First-principles data

According to r²SCAN, silicon dangling bond with two Si neighbors and one O neighbor, near the interface between Si(001) and HfSiO4 (0.7 Å into the Si from interface 1, the upper (001) face of Si against HfSiO4, total charge -1, reaction: Si-H + H in a bond of the channel → bare Si + H2) (remark: one path at one site in one model; the bonds that change differ from those named; the H2 is bound to the site; the same calculation in HSE06 missed its lab check) has an energy of the transition state relative to the neutral dangling bond alone, H2 in the gas and an electron at the conduction edge of Si of 0.49 eV and an energy of the final state relative to the neutral dangling bond alone, H2 in the gas and an electron at the conduction edge of Si of 0.35 eV.